Simulation summary

formula  symmetry  theory  remark  formation energy [eV per atom]
AlNi4  I4/m  rVV10  doubtful: it includes the strain energy of another functional's geometry  -0.30
GaAlIn4Zr6  I4/mmm  HSE06 hybrid DFT  -  -0.46
CdMg2CaTe2Se2  I4/mmm  PET-MAD-S 1.6 (machine-learned potential)  -  -1.22
Al6Au2Pd  Immm  DFT (PBEsol)  -  -0.51